Computed values

crystal	system	method	remark	isotropic ¹³C hyperfine coupling constant [MHz]	dipolar ¹³C hyperfine coupling constant T (A∥ = a_iso + 2T) [MHz]	Voronoi atomic spin population ρ [electrons]
diamond (C)	Mg–N defect pair (Mg_C–N_C), charge +1, spin 1, about C3v symmetry, nucleus: C with 4 C at 1.53 to 1.54 Å, 3.7 Å from the atom with the most spin, mean of 6 alike	PBEsol on HSE06 geometries	-	2.39	0.85	0.011
4H-SiC	Ga–Si defect pair (Ga_Si–Si_C), 4H polytype, charge 0, spin 1/2, on the hexagonal site of Si and the quasi-cubic site of C, about Cs symmetry, nucleus: C with 4 Si at 1.86 to 1.89 Å, 6.19 Å from the atom with the most spin, mean of 2 alike	PBEsol on HSE06 geometries	a mean over unlike nuclei or directions	5.66	3.56	0.031